Simulation summary

When a single Co_ad on Co-substituted Ru(0001) (top-layer Co atomic fraction 0.25) is calculated with PBEsol (remark: the same calculation in r2SCAN+rVV10 missed its lab check on metal adatoms; the added element's arrangement is assumed), the adsorption energy from the free atom (negative if bound) is -4.845 eV.
We ran r²SCAN+rVV10 on a single Ru adatom on Cu(100) under 1.5% of biaxial tension (remark: this method missed its lab check on metal adatoms) and found that its adsorption energy from the free atom (negative if bound) is -3.909 eV.
We ran r²SCAN+rVV10 on a single W adatom on Si(111), with one Cl on each top Si atom (remark: this method missed its lab check on metal adatoms) and found that its adsorption energy from the free atom (negative if bound) is -4.232 eV.
When a single Mo adatom on a pseudomorphic Ta bilayer on Mo(110) is calculated with RPBE (remark: the same calculation in r2SCAN+rVV10 missed its lab check on metal adatoms; the added element's arrangement is assumed), the adsorption energy from the free atom (negative if bound) is -4.287 eV.
We ran r²SCAN+rVV10 on a single Co atom adsorbed on Al(111) (remark: this method missed its lab check on metal adatoms; functionals disagree on its spin) and found that its adsorption energy from the free atom (negative if bound) is -3.165 eV.
When a single Mo adatom on monolayer h-BN is calculated with rev-vdW-DF2 (remark: the same calculation in r2SCAN+rVV10 missed its lab check on metal adatoms), the adsorption energy from the free atom (negative if bound) is -0.257 eV.
When a single F adatom on W(110) is calculated with r²SCAN+rVV10 (remark: not checked against measurements), the adsorption energy from the free atom (negative if bound) is -4.999 eV.
We ran r²SCAN+rVV10 on one Si adatom on bare c-TaN(100) (distorted) (remark: not checked against measurements; the adatom is metastable, as it's lower once it enters or rearranges the surface; the slab's magnetism may be an artefact; a soft, vacancy-free slab, unlike the real crystal) and found that its adsorption energy from the free atom (negative if bound) is -4.640 eV.
When a single Ir adatom on Ti(0001) is calculated with r²SCAN+rVV10 (remark: this method missed its lab check on metal adatoms), the adsorption energy from the free atom (negative if bound) is -8.038 eV.
When a single Co adatom on 1 ML pseudomorphic Ti/Ta(110) is calculated with PBEsol (remark: the same calculation in r2SCAN+rVV10 missed its lab check on metal adatoms; functionals disagree on its spin; the added element's arrangement is assumed), the adsorption energy from the free atom (negative if bound) is -5.515 eV.
We ran rev-vdW-DF2 on an isolated Ti adatom on the bare TiN(100) surface (remark: the same calculation in r2SCAN+rVV10 missed its lab check on metal adatoms; the program warned about an electronic state) and found that its adsorption energy from the free atom (negative if bound) is -3.231 eV.
We ran rev-vdW-DF2 on a single Pd adatom on monolayer MoS2 (remark: the same calculation in r2SCAN+rVV10 missed its lab check on metal adatoms) and found that its adsorption energy from the free atom (negative if bound) is -2.337 eV.
When a single Rh adatom on a 3% biaxially compressed Rh(111) surface is calculated with RPBE (remark: the same calculation in r2SCAN+rVV10 missed its lab check on metal adatoms), the adsorption energy from the free atom (negative if bound) is -3.666 eV.
We ran HSE06+D3(BJ)//r²SCAN+rVV10 on an isolated Rh adatom on the bare AlN(10-10) surface (remark: the same calculation in r2SCAN+rVV10 missed its lab check on metal adatoms) and found that its adsorption energy from the free atom (negative if bound) is -3.187 eV.
We ran r²SCAN+rVV10 on a single Ag atom adsorbed on Ni(111) (remark: this method missed its lab check on metal adatoms) and found that its adsorption energy from the free atom (negative if bound) is -2.819 eV.
We ran RPBE on a single Ir adatom on a pseudomorphic Cu bilayer on Ir(111) (remark: the same calculation in r2SCAN+rVV10 missed its lab check on metal adatoms; the adatom is metastable, as it's lower once it enters or rearranges the surface; it's partly embedded in the top layer; the added element's arrangement is assumed) and found that its adsorption energy from the free atom (negative if bound) is -3.948 eV.
We ran PBEsol on a single Mo atom adsorbed on Ag(111) (remark: the same calculation in r2SCAN+rVV10 missed its lab check on metal adatoms) and found that its adsorption energy from the free atom (negative if bound) is -2.243 eV.
When a single Ru adatom on Au(100) is calculated with PBEsol (remark: the same calculation in r2SCAN+rVV10 missed its lab check on metal adatoms; the adatom is metastable, as it's lower once it enters or rearranges the surface), the adsorption energy from the free atom (negative if bound) is -4.602 eV.
When one Ir atom adsorbed on the bare (0001) surface of α-Al₂O₃ is calculated with HSE06+D3(BJ)//r²SCAN+rVV10 (remark: the same calculation in r2SCAN+rVV10 missed its lab check on metal adatoms), the adsorption energy from the free atom (negative if bound) is -2.039 eV.
When Ir/NiSi(010) (single adatom, clean surface, Pnma setting with b shortest) is calculated with r²SCAN+rVV10 (remark: this method missed its lab check on metal adatoms; the adatom is metastable, as it's lower once it enters or rearranges the surface; the thin slab distorts; the surface is metastable, as it has a lower form), the adsorption energy from the free atom (negative if bound) is -8.200 eV.